DFT results

## O10Si3Zr2 (space group No. 5)
HSE06@PBE results
calculated minimum direct band gap: 6.921 eV

## B4 OZn
CHGNet 0.3.0 (machine-learned potential) results
bulk elastic modulus: 122 GPa
experiment: bulk modulus 138.9 GPa (zincite, polycrystal, 298 K, isothermal, 99% dense, ultrasonic interferometry)

## anatase-type O2Zr, [001] axis strained uniaxially by +1.5%
DFT (PBEsol) results
average strain perpendicular to the loading direction: -0.489 %

## AsCo2KSb (space group No. 107), [001] axis strained uniaxially by -2.25%
DFT (PBEsol) results
average volume per atom: 20.3 Å³ per atom

## Al2GaInSe6 (space group No. 146), [11-20] axis strained uniaxially by -1%
DFT (PBEsol) results
remark: doubtful: the gap is so narrow that the bands may be inverted
orientationally averaged effective hole mass (harmonic average): 0.468 m_e

## CoFe3Pd3 (space group No. 107)
r2SCAN meta-GGA results
DOS near EF (about ±0.2 eV): 0.501 states/eV per atom
DOS spin polarization near EF: -49.03 %
maximum site-projected spin moment: 3.141 μB

## alpha-CaF2
DFT (PBEsol) results
lowest zone-center optical phonon frequency (negative if imaginary): 250.9 1/cm
mean electronic dielectric constant ε∞: 2.318
experiment: electronic permittivity 2.04

## AlCo2Ti (space group No. 123)
DFT (PBE) results
average volume per atom: 12.5 Å³ per atom

## Ga2NP (space group No. 166)
DFT (PBEsol) results
average volume per atom: 12.9 Å³ per atom

## AlGaIn4Sb6 (space group No. 6)
r2SCAN meta-GGA results
cell length a: 7.870 Å
b-axis lattice constant: 4.539 Å
lattice parameter c: 11.12 Å
crystallographic density Dx: 5.375 g cm⁻³
⟨dNN⟩: 2.741 Å
angle β between the conventional lattice vectors a and c: 90.10 degrees

## MoSSe (space group No. 12), biaxial ε∥ = -2%, (100) plane
PBE+D3(BJ) results
orientationally averaged effective hole mass (harmonic average): 0.982 m_e
total energy per atom referenced to zero strain: 12.38 meV atom⁻¹
average in-plane stress (σxx + σyy)/2 (tensile > 0): -5.337 GPa

## ClCuH2O (space group No. 63)
DFT (PBEsol) results
crystallographic density Dx: 3.383 g cm⁻³
⟨dNN⟩: 1.431 Å
cell length a: 8.133 Å
b-axis lattice constant: 7.705 Å
lattice parameter c: 7.331 Å
average nearest-neighbor distance at the 2-coordinate Cu site: 2.062 Å

## NbS4Sn, two-dimensional structure
r2SCAN meta-GGA results
DOS near EF (about ±0.2 eV): 0.429 states/eV per atom

## HfS8Zr3 (space group No. 21)
r2SCAN meta-GGA results
average volume per atom: 23.9 Å³ per atom

## AlO6ScY2 (space group No. 187), biaxially strained by +1% in the (0001) plane, cell otherwise fixed
DFT-LDA results
total energy per atom referenced to zero strain: 3.149 meV atom⁻¹
average in-plane stress (σxx + σyy)/2 (tensile > 0): 4.041 GPa

## VTi2GeSi5 (space group I4mm)
DFT (PBE) results
average volume per atom: 14.2 Å³ per atom